DFT results

the transition state of the gas-phase ligand exchange Rh(C2H4)2(acac) + SiH3N(CH3)2 → Rh(N(CH3)2)(C2H4)2 + SiH3OC(CH3)(CHC(CH3)(O)), singlet path, step 1 of 2; acac: acetylacetonate / ωB97X-D3(BJ) / rhodium–oxygen distance for the bond that the reaction cleaves: 2.31 Å / Mayer bond order of the Rh–O bond broken in the reaction: 0.35 / silicon–nitrogen distance for the bond that the reaction cleaves: 1.97 Å / Mayer bond order of the Si–N bond broken in the reaction: 0.65 / separation of the rhodium and nitrogen atoms between which the reaction forms a bond: 2.10 Å / Mayer bond index of the Rh-N bond that the reaction creates: 0.38
bare rutile TiO2(110), ordered monolayer of the phosphonic acid C18H39O3P (R-PO(OH)2 → RPO3H* + H*, R = octadecyl, H* on a surface anion), 5.23 × 10¹⁴ molecules/cm², 2 per cell / optB88-vdW on rev-vdW-DF2 geometries (remark: not checked against measurements; sensitive to the slab's thickness; not every molecule is bonded to the surface; protons moved, so the layer isn't quite the equation's product) / energy of reaction per attached molecule starting from the unfunctionalised substrate and the gas (negative if downhill): -4.06 eV